crystal  symmetry  case  method  remark  result
the gas-phase dissociation Fe(CO)2 → Fe(CO) + CO  -  -  r2SCAN-D4//ωB97X-D3(BJ)  not checked against measurements; a ground state's spin is unsure  bond dissociation energy at 0 K 1.54 eV
H at an interstitial site in amorphous In-Ga-Zn oxide (In:Ga:Zn = 1:3:6 at. ratio)  -  +1 charge state, OH with O bonded to Ga (1.89 Å) and Zn×2 (2.10/2.21 Å), d(H···O) = 2.0 Å to the next O  r²SCAN  a learned potential made the glass; this method's wavenumbers just missed their lab check  harmonic O-H stretch wavenumber 3517 cm-1; O-H bond length 0.977 Å; Bader charge of H 0.61 e
fluorinated (101̄0)-oriented wurtzite ZnO, fluorine areal density 11.9×10¹⁴ cm⁻²  -  ligand transfer F* + GaCl3 → Cl* + GaFCl2, which hands Cl to a top Zn atom (originally bonded to 4 F and 1 O), periodic surface cell, 1.34 nm² in area  transition-state theory on HSE06-D3(BJ)//r2SCAN+rVV10  r2SCAN+rVV10 missed its lab check on barriers; a higher saddle may lie on the way; a lower path may exist; a surface atom is also pulled from its site; the barrier may be largely the molecule's release from another site; the products lie above the transition state; the surface is metastable, as it has a lower form  log10 of the rate of crossing the barrier in s⁻¹ (from the gas at 1 Torr, per free site, 350 °C) 4.4; log10 of the rate constant of crossing the barrier in s⁻¹ (from the adsorbed state, 150 °C) 5.7; log10 of the rate constant of crossing the barrier in s⁻¹ (from the adsorbed state, 250 °C) 7.2; log10 of the rate constant of crossing the barrier in s⁻¹ (from the adsorbed state, 350 °C) 8.3
bilayer of WSSe (Se-W-S from the bottom) on MoSSe (S-Mo-Se from the bottom) in AbA CaC stacking  -  stacking listed bottom to top, anions in uppercase, layers strained to a common in-plane lattice constant  LDA  not checked against measurements  valence band maximum relative to the vacuum above -5.918 eV; conduction band minimum relative to the vacuum above -4.574 eV
clean (0001) facet of Ru  -  reaction [C4H9S]* + Ru(EtCp)(NC4H4) → EtCp* + [C4H9S]Ru(NC4H4) (Ru(EtCp)(NC4H4) = (ethylcyclopentadienyl)(pyrrolyl)ruthenium) at a full inhibitor layer of butanethiol (bound by BuSH → C4H9S* + ½ H2; 5.7 per nm²), less one molecule per cell,, 1.57 nm² supercell, gas pressure 10 Pa  transition-state theory on r2SCAN+rVV10  not checked against measurements; an inhibitor lifts off the surface, over an unknown barrier; from a constrained structure, not a true saddle; includes a rearrangement of the surface; the top may be a constrained point on the way into the layer; with estimated vibrations  log10 of the prefactor of the reaction from the adsorbed state in s⁻¹ (250 °C) 12.9; log10 of the rate constant of the reaction from the adsorbed state in s⁻¹ (250 °C) -17.0
a regular O atom near the interface of amorphous HfO2 on amorphous InGaZnO4  -  2.8 Å into the amorphous InGaZnO4 from interface 2, total charge +1, reaction: O-H → H on another O, sought towards the channel's middle  r²SCAN  one path at one site in one model; only H's modes are counted; not checked against measurements  zero-point correction to the forward barrier (with hydrogen) -0.138 eV; zero-point correction to the forward barrier (with deuterium) -0.097 eV; zero-point correction to the reverse barrier (with hydrogen) -0.137 eV; zero-point correction to the reverse barrier (with deuterium) -0.097 eV; zero-point correction to the reaction energy (with hydrogen) -0.001 eV; zero-point correction to the reaction energy (with deuterium) 0.000 eV
amorphous multicomponent oxide with In, Ga and Zn cations in a mole ratio of 4:2:3  -  O atom (bonded to 3 In and 1 Ga at 1.88 to 2.24 Å), sample 5, generated by quenching, no defect introduced  LAK on r2SCAN geometries  such values missed their lab check; a learned potential made the glass; the sign means little, as η is near 1  quadrupole coupling C_Q of ¹⁷O 0.84 MHz
4-layer stack of H-MoTe2 in AbA BcB CaC AbA stacking  -  atomic planes listed from the bottom, A/B/C for anions and a/b/c for cations  rev-vdW-DF2  not checked against measurements  lattice constant (fixed at the lone layer's) 3.523 Å; interlayer binding energy (per interface) 22.79 meV/Å²; electrostatic potential step (vacuum above minus below) -175.8 mV; out-of-plane 2D polarization (positive upward) -1.557 pC/m
gas-phase dissociative ionization e⁻ + PH2(iPr) → PH2⁺ + iPr + 2 e⁻  -  -  ωB97M-V//ωB97X-D3(BJ)  not checked against measurements  thermochemical threshold energy at 0 K 12.52 eV
amorphous multicomponent oxide with In, Ga and Zn cations in a mole ratio of 5:1:6  -  O atom (bonded to 2 In and 2 Zn; 2.90 Å from the defect) at an O vacancy holding two H (charge 0; as two H on metals; the missing O was bonded to 2 In and 1 Ga; nearest metals Ga at 1.8 Å, In at 2.1 Å, Zn at 3.0 Å, In at 3.2 Å and Zn at 3.4 Å)  r²SCAN  such values missed their lab check; a learned potential made the glass; includes a lasting rearrangement of the glass  quadrupole coupling C_Q of ¹⁷O 2.21 MHz; field-gradient asymmetry η 0.68
amorphous InGaZnO4 of low density (4.75 g/cm³)  -  In atom (with a share of the trapped electrons; neighbours O at 2.16, 2.16, 2.32 and 2.52 Å; nearest metal Ga at 2.70 Å; 1.8 Å from the defect) at an O vacancy (charge 0; the missing O was bonded to 2 In and 1 Ga; nearest metals Ga at 1.6 Å, In at 1.8 Å, In at 2.4 Å, Ga at 3.4 Å and In at 3.6 Å)  HSE06 ΔSCF on r2SCAN geometries  not checked against measurements; a learned potential made the glass  core-level In 3d binding-energy shift (relative to its element's mean in the defect-free film) 0.11 eV
gas-phase reaction [InCl2(OH)]2 → 2 InCl2(OH)  -  -  a collision-limit estimate on PBE0-D3(BJ)  not checked against measurements  log10 of an upper bound on the high-pressure rate constant in s⁻¹ (200 °C) -3.2; log10 of an upper bound on the high-pressure rate constant in s⁻¹ (300 °C) 0.9; log10 of an upper bound on the high-pressure rate constant in s⁻¹ (400 °C) 3.8
aqueous scission of the silicon–oxygen bond in Si(OSiH₃)₂Cl-OSiH₃ (a molecular model for SiO₂) by HF in the presence of H₃O⁺  -  associative route in 1 M pre-associated etchant with 3 extra explicit solvent waters  LC-ωPBE-D3(BJ)/SMD//B3LYP-D4  this method missed its lab check  Gibbs energy of the reactant complex relative to the separated reactants (25 °C) 42.6 kJ/mol; Gibbs energy of the first transition state relative to the separated reactants (Si-F forms and H transfer, 25 °C) 74.3 kJ/mol; Gibbs energy of the first intermediate relative to the separated reactants (adduct, 25 °C) 64.2 kJ/mol; Gibbs energy of the second intermediate relative to the separated reactants (adduct, 25 °C) 54.6 kJ/mol; Gibbs energy of the product complex relative to the separated reactants (25 °C) 33.4 kJ/mol
clean (110) facet of Mo  -  reaction AlEt3 → AlEt2* + Et* (AlEt3 = triethylaluminium) at a full inhibitor layer of aniline (bound by aniline → C6H6N* + ½ H2; 2.6 per nm²), less one molecule per cell,, 1.54 nm² supercell, gas pressure 10 Pa  transition-state theory on r2SCAN+rVV10  not checked against measurements; an unconfirmed saddle; with estimated vibrations  Arrhenius activation energy of the reaction from the adsorbed state (250 °C) 0.50 eV; log10 of the prefactor of the reaction from the adsorbed state in s⁻¹ (250 °C) 13.0; log10 of the rate constant of the reaction from the adsorbed state in s⁻¹ (250 °C) 8.3; log10 of the reverse rate constant in s⁻¹ (250 °C) 8.5; log10 of the forward rate per site in s⁻¹, ignoring the reverse reaction (250 °C) 4.3
amorphous TiO2 with 4.1 OH per nm²  -  reaction Ru(tmm)(CO)3 → Ru(tmm)(CO)2* + CO (Ru(tmm)(CO)3 = tricarbonyl(trimethylenemethane)ruthenium) at a full inhibitor layer of aniline (bound by aniline + OH* → C6H6N* + H2O; 2.7 per nm²), less one molecule per cell,, 1.46 nm² cell  r2SCAN+rVV10  an unconfirmed saddle; one patch of a glass that a learned potential made  reacting Ru-O distance at the transition state 2.61 Å; reacting Ru-C distance at the transition state 2.64 Å
uncovered (111) face of rhodium  -  O atom (bonded to H and C, and to Rh of the surface; donating an H bond to O) of intact adsorbed acetylacetone (enol), at a coverage of 1.01/nm²  r2SCAN ΔSCF on r2SCAN+rVV10 geometries  its lab check passed, but had no case like this  core-level O 1s binding energy (from the Fermi level, calibrated to one measured line) 532.20 eV
(010) 180° domain wall in orthorhombic Pca21 HfO₂  -  with the tetragonal pattern reversed and the polar layers in register, which is locally Pbca, strained across the polar axis by +3% along a and 0% along b  HSE06 on r2SCAN+rVV10 geometries  not checked against measurements  wall energy 43.1 mJ/m²; barrier for the whole wall to move one step (with oxygen crossing the cation plane) 282.5 mJ/m²
cubic rocksalt (B1) AlN with zinc and titanium substituting 12.5% and 12.5% of the cations, respectively  -  unstressed, disorder represented by a single Al₃₆Zn₆Ti₆N₄₈ quasirandom cell  HSE06 on r2SCAN+rVV10 geometries  this method missed its lab check  computed band gap (counting any defect levels) 2.00 eV
h-BN  -  Si interstitial  HSE  a lower state may be missing; this method missed its lab check on levels  zero phonon line (electron capture at charge +1) 2.84 eV; relaxation energy (electron capture at charge +1) 1.46 eV; mean phonon energy (electron capture at charge +1) 60 meV; classical barrier to nonradiative capture (electron capture at charge +1) 0.33 eV; emission peak if radiative (electron capture at charge +1) 1.38 eV; emission width at 300 K (electron capture at charge +1) 0.77 eV
tetragonal BaTiO₃  #99  W-on-Ti substitution  DD-RSH-CAM  the perfect host is probably unstable at 0 K; spin-orbit coupling matters here, and is left out; less sure for a partly filled d or f shell  transition level above valence band (+2/+1) 3.24 eV; transition level below conduction band (+2/+1) 1.12 eV; transition level above valence band (+1/0) 3.88 eV; transition level below conduction band (+1/0) 0.47 eV
single gas-phase pair of neutral B and Lu atoms  -  lowest electronic state found, head-on collision, vs. center-of-mass energy  scalar-relativistic MP2  not checked against measurements  distance of closest approach (at 1000 eV) 0.410 Å; distance of closest approach (at 3000 eV) 0.2672 Å
OH-terminated 4H-SiC(0001) (one OH per surface Si atom)  -  reaction O-H* + SiMe3(NMe2) → O-SiMe3* + HNMe2 (SiMe3(NMe2) = (dimethylamino)trimethylsilane), 0.98 nm² of surface per supercell  r2SCAN+rVV10  on the hexagonally stacked one of this polytype's two terraces  length of the new Si-O bond in the product 1.66 Å
methylated a-SiO₂ (SiOCH model) with 2.8 Si-CH₃ and 1.4 OH per nm²  -  hexamethyldisilazane adsorbed, 1.45 nm² supercell, gas pressure 10 Pa  transition-state theory on HSE06-D3(BJ)//r2SCAN+rVV10  not checked against measurements; one patch of a glass that a learned potential made; the slab may have a lower form  log10 of the equilibrium fractional coverage by the intact molecule, ignoring reactions (250 °C) -4.5
monoclinic (P21/c) HfO2 with Sn on 3.12% of the cation sites  -  stress-free, one quasi-random Hf31SnO64 cell  HSE06 on r2SCAN+rVV10 geometries  not checked against measurements  computed band gap (counting any defect levels) 5.46 eV